DFT results

crystal	symmetry	system	functional	formation energy for EF in the middle of the band gap [eV]
Mg6SeS5	C2/m	Cl on S's site, site 4g at 0 0.33 0, in the growth that favours it most	r2SCAN with HSE06 band edges	-0.58
tetragonal Cd4Te2SeS	I-42m	point defect F_Se, in the growth that favours it most	r2SCAN+rVV10 with HSE06 band edges	0.87